First-principles data

## aluminum indium nitride Al₆In₂N [Fm3̄m]
PET-OMat-S (machine-learned potential) results
remark: without LO-TO splitting
highest-frequency Γ mode without LO–TO splitting: 266 cm⁻¹

## Mo3AlC2 [P63/mmc]
HSE results
remark: without LO-TO splitting
highest-frequency Γ mode without LO–TO splitting: 667 cm⁻¹

## CB₄Cl₆O [R3m]
rVV10 results
remark: without LO-TO splitting
highest-frequency Γ mode without LO–TO splitting: 2106 cm⁻¹

## MnAg₃Zn₄ intermetallic [P4/mmm]
MACE-MPA-0 (machine-learned potential) results
remark: without LO-TO splitting
highest-frequency Γ mode without LO–TO splitting: 203 cm⁻¹

## SnGe3C6 [I-4m2]
PET-OMAD-S (machine-learned potential) results
remark: without LO-TO splitting
highest-frequency Γ mode without LO–TO splitting: 838 cm⁻¹

## cesium cobalt sulfide CsCoS₂ [Immm]
PET-OMat-S (machine-learned potential) results
remark: doubtful: it relaxed to a cell whose proportions differ from the given one's by over 8%; without LO-TO splitting
highest-frequency Γ mode without LO–TO splitting: 399 cm⁻¹

## Li₇In intermetallic [P1̄]
GGA-PBEsol results
remark: without LO-TO splitting
highest-frequency Γ mode without LO–TO splitting: 350 cm⁻¹

## PtNi7Ge4 [P-3m1]
SevenNet-0 (machine-learned potential) results
remark: without LO-TO splitting
highest-frequency Γ mode without LO–TO splitting: 251 cm⁻¹

## Ta₄Pd intermetallic [I4/m]
HSE results
remark: without LO-TO splitting
highest-frequency Γ mode without LO–TO splitting: 185 cm⁻¹

## calcium tin oxide Ca₄Sn₃O₁₀ [I4/mmm]
MACE-MPA-0 (machine-learned potential) results
remark: without LO-TO splitting
highest-frequency Γ mode without LO–TO splitting: 750 cm⁻¹

## calcium lead molybdenum oxide CaPbMo₂O₈ [I4̄]
GGA-PBEsol results
remark: without LO-TO splitting
highest-frequency Γ mode without LO–TO splitting: 868 cm⁻¹

## Ca₂ZnSn₂ intermetallic [C2/m]
GGA-PBEsol results
remark: without LO-TO splitting
highest-frequency Γ mode without LO–TO splitting: 192 cm⁻¹

## Al₂SeS [Cm]
PET-OMat-S+D3(BJ) (machine-learned potential) results
remark: without LO-TO splitting
highest-frequency Γ mode without LO–TO splitting: 473 cm⁻¹

## lanthanum silver silicide La₂AgSi [Fm3̄m]
GGA-PBEsol results
remark: without LO-TO splitting
highest-frequency Γ mode without LO–TO splitting: 189 cm⁻¹

## iron metagermanate (FeGeO₃) [Cmcm]
CHGNet 0.3.0 (machine-learned potential) results
remark: without LO-TO splitting
highest-frequency Γ mode without LO–TO splitting: 605 cm⁻¹

## vanadium gallium germanide V₄GaGe [P4/mmm]
PET-MAD-S 1.6 (machine-learned potential) results
remark: without LO-TO splitting
highest-frequency Γ mode without LO–TO splitting: 320 cm⁻¹

## VNb₂Si₂C₅ [P3m1]
PET-OMat-S (machine-learned potential) results
remark: without LO-TO splitting
highest-frequency Γ mode without LO–TO splitting: 740 cm⁻¹

## YbAu₂ intermetallic [Fd3̄m]
GGA-PBEsol results
remark: without LO-TO splitting
highest-frequency Γ mode without LO–TO splitting: 217 cm⁻¹

## zirconium silicon telluride (ZrSiTe), isolated sheet, +3% uniaxial strain along the shortest lattice vector, other dimensions fixed
CHGNet 0.3.0 (machine-learned potential) results
remark: without LO-TO splitting
highest-frequency Γ mode without LO–TO splitting: 290 cm⁻¹

## VTaCS₂ [P3m1]
HSE06+D3(BJ) results
remark: without LO-TO splitting
highest-frequency Γ mode without LO–TO splitting: 625 cm⁻¹

## hcp copper
BLYP results
remark: without LO-TO splitting
highest-frequency Γ mode without LO–TO splitting: 208 cm⁻¹

## Nb₆MnMg intermetallic [Pm3̄]
HSE results
remark: without LO-TO splitting
highest-frequency Γ mode without LO–TO splitting: 343 cm⁻¹

## C₇H₇ClO₄ [P1̄]
PET-MAD-S 1.6+D3(BJ) (machine-learned potential) results
remark: without LO-TO splitting
highest-frequency Γ mode without LO–TO splitting: 3606 cm⁻¹

## zirconium titanium sulfide Zr₃TiS [Pm3̄m]
MACE-MPA-0 (machine-learned potential) results
remark: without LO-TO splitting
highest-frequency Γ mode without LO–TO splitting: 403 cm⁻¹